First-principles data

[HSE06 hybrid DFT] SrIn2As2 (P6_3/mmc, hexagonal): minimum vertical separation between the two lowest conduction bands near the CBM (HSE06, up to 5 eV) = 1.03 eV
[r2SCAN meta-GGA] TlNbO4 (C2/c, monoclinic): magnetic moment = 0.0 μ_B/atom